HfSiC2 [P3m1], -1.6% isotropic strain within the (0001) plane; HSE06@PBE; theoretical bandgap: 1.6 eV
ordered Sc0.5Al0.5N [P-4m2], +2% isotropic strain within the (001) plane; DFT (PBE); volume: 13 A^3/atom